Calculated properties

surface reaction NH₃(ads) + I(ads) → NH₂(ads) + HI(ads) on Mo(111) / harmonic transition-state theory on r²SCAN+rVV10//rev-vdW-DF2 (remark: the same calculation in rev-vdW-DF2 missed its lab check on barriers; the barrier may be too low, as DFT didn't follow the whole path; the saddle is mainly another motion than the bond's breaking) / lg(k_f/s⁻¹) at 200 °C, site-normalised, unit coverages -12.8 / lg(k_f/s⁻¹) at 300 °C, site-normalised, unit coverages -8.2 / lg(k_f/s⁻¹) at 400 °C, site-normalised, unit coverages -5.0 / log10 of the site-normalized backward rate constant in s⁻¹ at unit coverages, 300 °C 7.4
(CH₃)₂NNH₂* → CH₃N(CH₂)NH₂* + H* step on rhodium(111) carrying 2.5 preadsorbed N,N'-dimethylacetamidinate (Me-amd) ligands per nm², 1.57 nm² cell, Me-amd: N,N'-dimethylacetamidinate / harmonic transition-state theory on rev-vdW-DF2 (remark: this method missed its lab check on clean surfaces' barriers; may be too fast, as any rise to the separated fragments isn't counted) / log10 k_fwd (s⁻¹) at 200 °C 7.7 / log10 k_fwd (s⁻¹) at 300 °C 8.6 / log10 k_fwd (s⁻¹) at 400 °C 9.3
surface reaction SiH₂I₂(a) → SiH₂I(a) + I(a) on the Si termination of TaSi₂(101̄2) in the presence of 11.8 preadsorbed Si atoms per nm², 1.53 nm² surface supercell / harmonic transition-state theory on optB88-vdW//rev-vdW-DF2 (remark: the same calculation in rev-vdW-DF2 missed its lab check on clean surfaces' barriers) / log10 k_fwd (s⁻¹) at 200 °C 8.3 / log10 k_fwd (s⁻¹) at 300 °C 9.0 / log10 k_fwd (s⁻¹) at 400 °C 9.5 / log10 of the site-normalized backward rate constant in s⁻¹ at unit coverages, 300 °C -1.1 / log10 of the reaction probability per incident gas molecule at 300 °C -1.1
Al(CH₃)₂Cl* dissociation to Al(CH₃)₂* and Cl* on the Al/Ni-terminated NiAl(110) surface at a preadsorbed PF₃ coverage of 3.2 nm⁻², 0.94 nm² surface supercell / harmonic transition-state theory on r²SCAN+rVV10//rev-vdW-DF2 (remark: the same calculation in rev-vdW-DF2 missed its lab check on clean surfaces' barriers; it may split as it lands; no saddle was found on the path; may be too fast, as any rise to the separated fragments isn't counted) / log10 k_fwd (s⁻¹) at 200 °C 12.4 / log10 k_fwd (s⁻¹) at 300 °C 12.6 / log10 k_fwd (s⁻¹) at 400 °C 12.7